Calculated properties

Formula & Case & Method & Remark & ¹⁷O quadrupole coupling C_Q (eQV_zz/h) [MHz] & Quadrupolar asymmetry parameter ηQ \\
\hline
InGaZnO₄ (amorphous, low density, 5.24 g/cm³) & O atom (bonded to 1 Ga and 2 Zn; to 1 In, 1 Ga and 2 Zn without the defect; 3.09 Å from the defect) at interstitial H (charge -1; as a hydroxyl; nearest metals Zn at 2.4 Å, Zn at 2.5 Å, Zn at 2.6 Å, In at 3.1 Å and Ga at 3.3 Å) & r²SCAN & such values missed their lab check; a learned potential made the glass; metals trap two of the electrons, and in HSE06 such forms are almost never as stable as charge +1; includes a lasting rearrangement of the glass & 5.10 & 0.14 \\